First-principles data

With DFT-r2SCAN, we obtain for BeO (beryllium oxide) (P63mc, no. 186) (wurtzite phase, under uniaxial tensile stress in the [0001] direction) a distance between the Be-O neighbours that the load stretches most (at 10% tensile strain) of 1.872 Å, a distance between the Be-O neighbours that the load stretches most (at 11.2% tensile strain) of 1.925 Å and a distance between the Be-O neighbours that the load stretches most (at 12.5% tensile strain) of 2.008 Å.